DFT results

formula; case; method; remark; result
clean Ru(0001) surface; "tetraisopropoxohafnium adsorbed on a full inhibitor layer of (dimethylamino)trimethylsilane (bound by SiMe3(NMe2) → SiC5H14N* + ½ H2; 1.9 per nm²), 1.57 nm² supercell"; rev-vdW-DF2//r2SCAN+rVV10; not checked against measurements; E_ads of the molecule (negative = bound) -0.75 eV
wurtzite CoO(0001) with 5.7 bridging OH per nm² (a model of cobalt's native oxide); "reaction [C4H9O3P]H* + Ru(EtCp)2 → [C4H9O3P]Ru(EtCp)* + EtCpH (Ru(EtCp)2 = bis(ethylcyclopentadienyl)ruthenium) at a full inhibitor layer of butylphosphonic acid (bound by BuPO3H2 → PC4H10O3* + H*; 2.8 per nm²), 1.40 nm² cell, gas at 10 Pa"; transition-state theory on HSE06-D3(BJ)//r2SCAN+rVV10; "not checked against measurements; an unconfirmed saddle; with estimated vibrations"; "Arrhenius activation energy for reaction from the adsorbed state (250 °C) 2.24 eV; log10 of the forward rate constant from the adsorbed state (s⁻¹) at 250 °C -8.3; log10 of the rate constant of the reverse reaction in s⁻¹ at 250 °C 6.8; log10(r_fwd / s⁻¹) per site at 250 °C, reverse reaction neglected -14.2"
clean Cu(111) surface; "(2,4-dimethylpentadienyl)(ethylcyclopentadienyl)ruthenium adsorbed on a full inhibitor layer of 3-hexyne (bound by hexyne → C6H9* + ½ H2; 2.7 per nm²), 1.48 nm² supercell"; optB88-vdW//r2SCAN+rVV10; not checked against measurements; E_ads of the molecule (negative = bound) -0.83 eV
methylated amorphous SiO2 (a model of SiOCH), with 2.8 Si-CH3 and 1.4 OH per nm², carrying the product of O-H* + Mo(NMe2)4 → O-Mo(NMe2)3* + HNMe2; reaction Mo(NMe2)3* + H2 → MoH(NMe2)2* + HNMe2, A = 1.45 nm², P = 10 Pa; transition-state theory on ωB97M-V//r2SCAN+rVV10; "not checked against measurements; one patch of a glass that a learned potential made; the reference surface isn't in its lowest form; the reference surface relaxed to a lower form; the slab may have a lower form"; log10 of the reactive sticking probability at 250 °C -13.2
clean (001) surface of C54-type TiSi₂; "reaction C4H7O* + H2O → butanal + OH* at a full inhibitor layer of butanal (bound by butanal → C4H7O* + H*; 3.8 per nm²), A = 1.57 nm², P = 10 Pa"; transition-state theory on rev-vdW-DF2//r2SCAN+rVV10; "r2SCAN+rVV10 missed its lab check on layers' densities and losses; the slab has a lower form"; "Arrhenius desorption energy E_des of the gaseous product, T = 250 °C 1.17 eV; 250 °C desorption rate constant of the gaseous product, as log10(k/s⁻¹) 6.4"
bare cubic TaN(100), distorted; "reaction MoCl5 → MoCl4* + Cl* at a full inhibitor layer of 3-hexyne (bound by hexyne → C6H9* + ½ H2; 3.2 per nm²), 1.54 nm² cell, gas at 10 Pa"; transition-state theory on r2SCAN+rVV10; "not checked against measurements; each molecule is taken to wait as the bound ion; from a constrained structure, not a true saddle; the adsorbed precursor is ionized, so this holds only at about one per cell; the ideal slab's distortion is peculiar to this cell; the inhibitors move aside, over an unknown barrier; the product can fall back, so it assumes a further step that takes 1 s; the top may be a constrained point on the way into the layer; with estimated vibrations"; "log10 of net reaction events per site per second at 250 °C, disregarding competing reactions -14.6; log10 of net reaction events per site per second at 400 °C, disregarding competing reactions -12.4; log10 of net reaction events per site per second at 550 °C, disregarding competing reactions -12.9"
amorphous HfO₂ surface with an OH density of 6.7 nm⁻²; "reaction Hf(NMe2)4 → HfC8H24N4(H)* (in which the surface's O-H bond parts, with what it took from the surface in brackets; Hf(NMe2)4 = tetrakis(dimethylamido)hafnium) at a full inhibitor layer of 1-octanethiol (bound by OctSH + OH* → C8H17S* + H2O; 4.2 per nm²), 1.19 nm² supercell"; r2SCAN+rVV10; "not checked against measurements; from a constrained structure, not a true saddle; one patch of a glass that a learned potential made"; "apparent barrier (transition state vs. separated reactants) 3.09 eV; ΔE‡ (from the adsorbed state) 3.76 eV"
Mo native oxide, modeled as a-MoO₃ with 4.1 OH/nm²; "reaction Mo(PhEt)2 → C16H19Mo* + H* (by C-H scission; Mo(PhEt)2 = bis(ethylbenzene)molybdenum), 1.46 nm² supercell"; HSE06-D3(BJ)//r2SCAN+rVV10; "not checked against measurements; one patch of a glass that a learned potential made"; reaction energy before product desorption, relative to the separated reactants -0.92 eV